DFT results

Q: What does r²SCAN + Landauer transport give for Mn at the Σ19 (331)[1-10] symmetric tilt grain boundary in fcc Cu (substituting for Cu, 3.59 solute atoms per nm²) (remark: this method missed its lab check on pure metals' clean boundaries; what a magnetic solute adds depends strongly on the functional; may not be converged)?
A: The specific resistance of one spin channel alone (spin up) is 0.503 fΩ m² and the specific resistance of one spin channel alone (spin down) is 0.923 fΩ m².

Q: What does PBEsol + Landauer transport give for manganese at a Σ3 (112)[1-10] symmetrical tilt grain boundary in face-centered cubic rhodium (on Rh sites, solute coverage 2.83 atoms/nm²) (remark: the same calculation in r2SCAN missed its lab check on pure metals' clean boundaries; the solute hardly binds there; the solute's site lies off the boundary plane; what a magnetic solute adds depends strongly on the functional; may not be converged)?
A: The specific resistance of one spin channel alone (spin up) is 0.836 fΩ m² and the specific resistance of one spin channel alone (spin down) is 1.02 fΩ m².